DFT results

Al5NPSb3 (Cm, #8)
functional: r2SCAN
formation energy per atom: -0.35 eV atom⁻¹

Cs5CoSeO2 (P4/mmm)
functional: MS1
formation energy per atom: -1.12 eV atom⁻¹